With r2SCAN, we obtain for Cr2S3 [R-3c] (temperature: 300) a four-phonon (4ph) share of scattering among the phonons responsible for heat transport at room temperature from the Peierls–Boltzmann equation in r2SCAN of 3.4 % and a Λ at κ_cum/κL = 0.5 (r2SCAN phonon BTE, 300 K) of 78.1 nm. With r2SCAN, we obtain for MnGeO4 [Cmmm] (temperature: 300) a four-phonon (4ph) share of scattering among the phonons responsible for heat transport at room temperature from the Peierls–Boltzmann equation in r2SCAN of 3.4 %, a Λ at κ_cum/κL = 0.5 (r2SCAN phonon BTE, 300 K) of 71.8 nm and an increase in κL from natural abundance to isotopically pure at room temperature in r2SCAN of 3.4 %. Calculations on β-Eu2SiO4 (temperature: 300) with r2SCAN yield a four-phonon (4ph) share of scattering among the phonons responsible for heat transport at room temperature from the Peierls–Boltzmann equation in r2SCAN of 10.0 % and a Λ at κ_cum/κL = 0.5 (r2SCAN phonon BTE, 300 K) of 22.8 nm. Calculations on BiNiO3 [P21/c] (temperature: 300) with r2SCAN yield a four-phonon (4ph) share of scattering among the phonons responsible for heat transport at room temperature from the Peierls–Boltzmann equation in r2SCAN of 12.6 % and a Λ at κ_cum/κL = 0.5 (r2SCAN phonon BTE, 300 K) of 26.0 nm. Calculations on Y2W3O12 [C2/c] (temperature: 300) with r2SCAN yield a four-phonon (4ph) share of scattering among the phonons responsible for heat transport at room temperature from the Peierls–Boltzmann equation in r2SCAN of 8.2 % and a Λ at κ_cum/κL = 0.5 (r2SCAN phonon BTE, 300 K) of 11.6 nm. With r2SCAN, we obtain for hexagonal NiS (temperature: 300) a four-phonon (4ph) share of scattering among the phonons responsible for heat transport at room temperature from the Peierls–Boltzmann equation in r2SCAN of 7.0 % and a Λ at κ_cum/κL = 0.5 (r2SCAN phonon BTE, 300 K) of 12.0 nm. With r2SCAN, we obtain for CeCmO4 [P4/mmm] (temperature: 300) a four-phonon (4ph) share of scattering among the phonons responsible for heat transport at room temperature from the Peierls–Boltzmann equation in r2SCAN of 3.0 % and a Λ at κ_cum/κL = 0.5 (r2SCAN phonon BTE, 300 K) of 11.7 nm. Calculations on LuCl [P-6m2] (temperature: 300) with r2SCAN yield a four-phonon (4ph) share of scattering among the phonons responsible for heat transport at room temperature from the Peierls–Boltzmann equation in r2SCAN of 14.5 %, a Λ at κ_cum/κL = 0.5 (r2SCAN phonon BTE, 300 K) of 7.9 nm and an increase in κL from natural abundance to isotopically pure at room temperature in r2SCAN of 0.8 %. Calculations on Gd3AsO3 [C2/m] (temperature: 300) with r2SCAN yield a four-phonon (4ph) share of scattering among the phonons responsible for heat transport at room temperature from the Peierls–Boltzmann equation in r2SCAN of 10.2 % and a Λ at κ_cum/κL = 0.5 (r2SCAN phonon BTE, 300 K) of 14.0 nm. With r2SCAN, we obtain for MnGeN2 [I-42d] (temperature: 300) a four-phonon (4ph) share of scattering among the phonons responsible for heat transport at room temperature from the Peierls–Boltzmann equation in r2SCAN of 6.0 % and a Λ at κ_cum/κL = 0.5 (r2SCAN phonon BTE, 300 K) of 272.8 nm. Calculations on ZnGa4ON4 [Cmc2_1] (temperature: 300) with r2SCAN yield a four-phonon (4ph) share of scattering among the phonons responsible for heat transport at room temperature from the Peierls–Boltzmann equation in r2SCAN of 7.1 % and a Λ at κ_cum/κL = 0.5 (r2SCAN phonon BTE, 300 K) of 186.6 nm. With r2SCAN, we obtain for NiGa12O19 [R-3] (temperature: 300) a four-phonon (4ph) share of scattering among the phonons responsible for heat transport at room temperature from the Peierls–Boltzmann equation in r2SCAN of 15.2 % and a Λ at κ_cum/κL = 0.5 (r2SCAN phonon BTE, 300 K) of 67.1 nm. With r2SCAN+rVV10, we obtain for Na5InSe4 [Pbca] (temperature: 300) a four-phonon (4ph) share of scattering among the phonons responsible for heat transport at room temperature from the Peierls–Boltzmann equation in r2SCAN of 9.2 % and a Λ at κ_cum/κL = 0.5 (r2SCAN phonon BTE, 300 K) of 35.5 nm. With r2SCAN+rVV10, we obtain for gamma-FeO(OH) [Cmc2_1] (temperature: 300) a four-phonon (4ph) share of scattering among the phonons responsible for heat transport at room temperature from the Peierls–Boltzmann equation in r2SCAN of 7.4 % and a Λ at κ_cum/κL = 0.5 (r2SCAN phonon BTE, 300 K) of 61.6 nm. Calculations on Cs4Hg3ZnIn2Al2Te12 [C2/c] (temperature: 300) with r2SCAN yield a four-phonon (4ph) share of scattering among the phonons responsible for heat transport at room temperature from the Peierls–Boltzmann equation in r2SCAN of 26.1 % and a Λ at κ_cum/κL = 0.5 (r2SCAN phonon BTE, 300 K) of 16.4 nm. With r2SCAN, we obtain for Cu7MgGe8O24 [P2/m] (temperature: 300) a four-phonon (4ph) share of scattering among the phonons responsible for heat transport at room temperature from the Peierls–Boltzmann equation in r2SCAN of 17.0 % and a Λ at κ_cum/κL = 0.5 (r2SCAN phonon BTE, 300 K) of 14.0 nm. Calculations on Cu4Be10AuGa5S20 [I-4] (temperature: 300) with r2SCAN yield a four-phonon (4ph) share of scattering among the phonons responsible for heat transport at room temperature from the Peierls–Boltzmann equation in r2SCAN of 11.1 % and a Λ at κ_cum/κL = 0.5 (r2SCAN phonon BTE, 300 K) of 25.6 nm. Calculations on Sr9Mg4AgBi9 [Pmc2_1] (temperature: 300) with r2SCAN+rVV10 yield a four-phonon (4ph) share of scattering among the phonons responsible for heat transport at room temperature from the Peierls–Boltzmann equation in r2SCAN of 10.8 % and a Λ at κ_cum/κL = 0.5 (r2SCAN phonon BTE, 300 K) of 20.1 nm. With r2SCAN, we obtain for chalcopyrite MnGeP2 (temperature: 300) a four-phonon (4ph) share of scattering among the phonons responsible for heat transport at room temperature from the Peierls–Boltzmann equation in r2SCAN of 8.9 %, a Λ at κ_cum/κL = 0.5 (r2SCAN phonon BTE, 300 K) of 127.9 nm and an increase in κL from natural abundance to isotopically pure at room temperature in r2SCAN of 2.3 %. Calculations on ReF4 [I4/mmm] (temperature: 300) with r2SCAN+rVV10 yield a four-phonon (4ph) share of scattering among the phonons responsible for heat transport at room temperature from the Peierls–Boltzmann equation in r2SCAN of 12.7 % and a Λ at κ_cum/κL = 0.5 (r2SCAN phonon BTE, 300 K) of 14.5 nm. With r2SCAN, we obtain for KNa8V3O3S9 [P2_1] (temperature: 300) a four-phonon (4ph) share of scattering among the phonons responsible for heat transport at room temperature from the Peierls–Boltzmann equation in r2SCAN of 18.0 % and a Λ at κ_cum/κL = 0.5 (r2SCAN phonon BTE, 300 K) of 12.2 nm. With r2SCAN+rVV10, we obtain for Mg4HgCd2ZnSb16 [I222] (temperature: 300) a four-phonon (4ph) share of scattering among the phonons responsible for heat transport at room temperature from the Peierls–Boltzmann equation in r2SCAN of 20.9 % and a Λ at κ_cum/κL = 0.5 (r2SCAN phonon BTE, 300 K) of 22.7 nm. With r2SCAN+D4, we obtain for 2H-VTe2 (temperature: 300) a four-phonon (4ph) share of scattering among the phonons responsible for heat transport at room temperature from the Peierls–Boltzmann equation in r2SCAN of 7.0 % and a Λ at κ_cum/κL = 0.5 (r2SCAN phonon BTE, 300 K) of 60.8 nm. With r2SCAN, we obtain for CaPtSn2O6 [Cmmm] (temperature: 300) a four-phonon (4ph) share of scattering among the phonons responsible for heat transport at room temperature from the Peierls–Boltzmann equation in r2SCAN of 5.4 % and a Λ at κ_cum/κL = 0.5 (r2SCAN phonon BTE, 300 K) of 92.0 nm. With r2SCAN, we obtain for CaCuPt2O6 [Cmmm] (temperature: 300) a four-phonon (4ph) share of scattering among the phonons responsible for heat transport at room temperature from the Peierls–Boltzmann equation in r2SCAN of 6.0 % and a Λ at κ_cum/κL = 0.5 (r2SCAN phonon BTE, 300 K) of 128.8 nm. With r2SCAN, we obtain for BeB38As38Te [P3] (temperature: 300) a four-phonon (4ph) share of scattering among the phonons responsible for heat transport at room temperature from the Peierls–Boltzmann equation in r2SCAN of 20.5 % and a Λ at κ_cum/κL = 0.5 (r2SCAN phonon BTE, 300 K) of 492.2 nm. With r2SCAN, we obtain for MgIn2P12N22 [Pm] (temperature: 300) a four-phonon (4ph) share of scattering among the phonons responsible for heat transport at room temperature from the Peierls–Boltzmann equation in r2SCAN of 3.2 % and a Λ at κ_cum/κL = 0.5 (r2SCAN phonon BTE, 300 K) of 264.8 nm. Calculations on Mg2Mn3O8 [R-3m] (temperature: 300) with r2SCAN yield a four-phonon (4ph) share of scattering among the phonons responsible for heat transport at room temperature from the Peierls–Boltzmann equation in r2SCAN of 3.7 % and a Λ at κ_cum/κL = 0.5 (r2SCAN phonon BTE, 300 K) of 62.8 nm. With r2SCAN, we obtain for BaB2C8 [Cm] (temperature: 300) a four-phonon (4ph) share of scattering among the phonons responsible for heat transport at room temperature from the Peierls–Boltzmann equation in r2SCAN of 4.3 % and a Λ at κ_cum/κL = 0.5 (r2SCAN phonon BTE, 300 K) of 42.3 nm. Calculations on MgVS2 [R-3m] (temperature: 300) with r2SCAN+rVV10 yield a four-phonon (4ph) share of scattering among the phonons responsible for heat transport at room temperature from the Peierls–Boltzmann equation in r2SCAN of 17.0 % and a Λ at κ_cum/κL = 0.5 (r2SCAN phonon BTE, 300 K) of 20.1 nm. With r2SCAN, we obtain for Fe8OsAl6Si9 [P-1] (temperature: 300) a four-phonon (4ph) share of scattering among the phonons responsible for heat transport at room temperature from the Peierls–Boltzmann equation in r2SCAN of 2.9 % and a Λ at κ_cum/κL = 0.5 (r2SCAN phonon BTE, 300 K) of 74.1 nm. With r2SCAN, we obtain for Gd2YH3O3 [Imm2] (temperature: 300) a four-phonon (4ph) share of scattering among the phonons responsible for heat transport at room temperature from the Peierls–Boltzmann equation in r2SCAN of 3.9 % and a Λ at κ_cum/κL = 0.5 (r2SCAN phonon BTE, 300 K) of 175.2 nm.